Simulation summary

half-Heusler PbAuGd was studied in DFT (r2SCAN), where its C_abs/V of a small sphere in water (400–700 nm) equals 13 μm²/μm³ and its C_abs/V of a small sphere in water (700–1350 nm) equals 2.6 μm²/μm³. Within DFT (r2SCAN), NiCo5Sc6 (Cmmm) is found to have a 11 component of the elastic stiffness tensor in Voigt notation of 187 GPa, a 12 component of the elastic stiffness tensor in Voigt notation of 63.8 GPa, a 13 component of the elastic stiffness tensor in Voigt notation of 53.6 GPa, a 22 component of the elastic stiffness tensor in Voigt notation of 187 GPa, a 23 component of the elastic stiffness tensor in Voigt notation of 53.9 GPa and a 33 component of the elastic stiffness tensor in Voigt notation of 198 GPa.